[HSE] La3Y2Sn3 (P63/mcm), neutral Sn vacancy, 32 atoms/cell: density of states within about 0.4 eV of the Fermi level = 0.766 states/eV per atom
[LDA] CaYIr4 (F-43m), neutral Ir-on-Y antisite defect, 24 atoms/cell: density of states within about 0.4 eV of the Fermi level = 0.887 states/eV per atom
[r2SCAN+SOC] Sc4RhPdGa2 (R-3m), Y substituting for Sc (next to 4 Ga, 3 Pd and 1 Rh), 1 in every 16 substituted: density of states within about 0.4 eV of the Fermi level = 0.574 states/eV per atom
[rev-vdW-DF2] Mg15Y (P-6m2), Zn substituting for Mg (site 5 of 5), 1 in every 30 substituted: density of states within about 0.4 eV of the Fermi level = 0.441 states/eV per atom
[r2SCAN+SOC] TiPt7 (C2/m), Sc substituting for Ti, 1 in every 4 substituted: density of states within about 0.4 eV of the Fermi level = 0.790 states/eV per atom
[SCAN+rVV10] Fe8Co6MnNi (Fmmm): density of states within about 0.4 eV of the Fermi level = 0.534 states/eV per atom, spin polarisation near the Fermi level = -42.82 %, largest spin moment on one atom = 2.995 μB
[HISS] CsCl-type RuAl, Gd substituting for Ru, with 6.25% gadolinium: density of states within about 0.4 eV of the Fermi level = 0.371 states/eV per atom, spin polarisation near the Fermi level = 0.88 %, net spin moment of the cell = 8.122 μB, largest spin moment on one atom = 7.261 μB
[r²SCAN] Pu3Al (P4mm): density of states within about 0.4 eV of the Fermi level = 1.718 states/eV per atom, largest spin moment on one atom = 4.571 μB
[HISS] Y5Co2Si (Fmmm): density of states within about 0.4 eV of the Fermi level = 0.560 states/eV per atom
[HSE] Hf3Cu (P4/mmm), Ti substituting for Hf (13-fold site), 1 in every 24 substituted: density of states within about 0.4 eV of the Fermi level = 0.679 states/eV per atom
[r2SCAN+SOC] RuRh5Al6 (Immm), Sn substituting for Al (next to 6 Rh and 2 Ru), 1 in every 12 substituted (remark: doubtful): density of states within about 0.4 eV of the Fermi level = 0.258 states/eV per atom
[r²SCAN] LaGe5 (Immm): density of states within about 0.4 eV of the Fermi level = 0.393 states/eV per atom
[HSE] Sc6RuP2 (P31m): density of states within about 0.4 eV of the Fermi level = 0.747 states/eV per atom
[HSE] Ti2Ru3Ir3Al4 (Imm2): density of states within about 0.4 eV of the Fermi level = 0.175 states/eV per atom
[r2SCAN+rVV10] Mg4Ag2Cu (R-3m), Al substituting for Mg (11-fold site), 1 in 16: density of states within about 0.4 eV of the Fermi level = 0.299 states/eV per atom
[MS0] Sc5Sb3S (P63/mcm), In substituting for Sc (8-fold site), with 10% indium: density of states within about 0.4 eV of the Fermi level = 0.639 states/eV per atom
[r2SCAN+D3(BJ)] Ca2MgAu3Al4 (P-4m2), neutral Mg-on-Al antisite defect (site 2 of 3), 30 atoms/cell: density of states within about 0.4 eV of the Fermi level = 0.465 states/eV per atom
[r²SCAN] HfNb2Si2C5 (Cm), vanadium substituting for Nb (site 1 of 2), 1 in every 6 substituted: density of states within about 0.4 eV of the Fermi level = 0.332 states/eV per atom
[r²SCAN] BaPtBiO6 (P312), neutral O interstitial, 27-atom cell: density of states within about 0.4 eV of the Fermi level = 0.574 states/eV per atom
[HSE03] CaMg8Al4 (C2/m), neutral Ca-on-Al antisite defect, 26 atoms/cell: density of states within about 0.4 eV of the Fermi level = 0.373 states/eV per atom
[GGA-PBEsol] MgPd7Sb2As2 (C2/m), neutral B interstitial defect, 48 atoms/cell: density of states within about 0.4 eV of the Fermi level = 0.409 states/eV per atom
[r²SCAN] Ca2Zn4In3Ga (P-4m2): density of states within about 0.4 eV of the Fermi level = 0.339 states/eV per atom
[r²SCAN] Ti2PtPdGa2 (P-6m2): density of states within about 0.4 eV of the Fermi level = 0.641 states/eV per atom
[HSEsol] ordered Sn0.5Ge0.5 (Cm): density of states within about 0.4 eV of the Fermi level = 0.054 states/eV per atom